Simulation summary

M11-L run on TaS in I41md finished: electronic DOS in a window of about ±0.2 eV centered on the Fermi energy = 0.501 states/eV per atom, mean Fermi velocity ⟨v_F⟩ = 4.865 10⁵ m/s
DFT (PBEsol) run on IrNiPd4 in Amm2, -1.5% (001) biaxial strain finished: electronic DOS in a window of about ±0.2 eV centered on the Fermi energy = 1.879 states/eV per atom, spin polarisation in the vicinity of the Fermi level = -36.08 %, maximum local spin moment = 0.876 Bohr magnetons, energy relative to the unstrained structure = 7.022 meV/atom, avg. in-plane stress (+ = tension) = -5.306 GPa
SCAN+rVV10 run on In3As2Sb in Immm finished: electronic DOS in a window of about ±0.2 eV centered on the Fermi energy = 0.522 states/eV per atom
SCAN run on ordered Y2AgIn0.5Ga0.5 in R-3m finished: electronic DOS in a window of about ±0.2 eV centered on the Fermi energy = 0.596 states/eV per atom
hybrid DFT (HSE06) run on V4Mo3Ru2 in P-3m1, external pressure of 2 GPa finished: electronic DOS in a window of about ±0.2 eV centered on the Fermi energy = 0.433 states/eV per atom
HISS run on MnPtCu2 in P4/mmm finished: electronic DOS in a window of about ±0.2 eV centered on the Fermi energy = 0.153 states/eV per atom, spin polarisation in the vicinity of the Fermi level = -1.98 %, maximum local spin moment = 4.426 Bohr magnetons
DFT (PBEsol) run on Nb3Mo3GaGe in R3 finished: electronic DOS in a window of about ±0.2 eV centered on the Fermi energy = 0.653 states/eV per atom, Voigt–Reuss–Hill shear modulus = 109.3 GPa, Hill-averaged Young's modulus = 280.9 GPa, elastic stiffness c11 = 358.8 GPa, elastic stiffness c12 = 141.5 GPa, elastic stiffness c13 = 155.4 GPa
hybrid DFT (HSE06) run on TiVSTe3 in P3m1, in the unit cell of TiTaSTe3 finished: electronic DOS in a window of about ±0.2 eV centered on the Fermi energy = 0.269 states/eV per atom, spin polarisation in the vicinity of the Fermi level = 31.69 %, maximum local spin moment = 1.817 Bohr magnetons
DFT (PBEsol) run on Eu2PtCuAl4 in Amm2 finished: electronic DOS in a window of about ±0.2 eV centered on the Fermi energy = 1.722 states/eV per atom, spin polarisation in the vicinity of the Fermi level = 70.48 %, Voigt–Reuss–Hill shear modulus = 38.72 GPa, Hill-averaged Young's modulus = 97.23 GPa, maximum local spin moment = 6.723 Bohr magnetons, Poisson's ratio (Voigt–Reuss–Hill average) = 0.255
optB88-vdW run on V2Ir3Zn in P4/mmm finished: electronic DOS in a window of about ±0.2 eV centered on the Fermi energy = 0.911 states/eV per atom
revTPSS run on ordered Sn0.5Ge0.5 in C2/m, -2.4% (010) biaxial strain finished: electronic DOS in a window of about ±0.2 eV centered on the Fermi energy = 0.402 states/eV per atom, energy relative to the unstrained structure = 13.22 meV/atom, avg. in-plane stress (+ = tension) = -4.451 GPa
WC+SOC run on CaLi in Pm-3m finished: electronic DOS in a window of about ±0.2 eV centered on the Fermi energy = 0.928 states/eV per atom, mean Fermi velocity ⟨v_F⟩ = 5.418 10⁵ m/s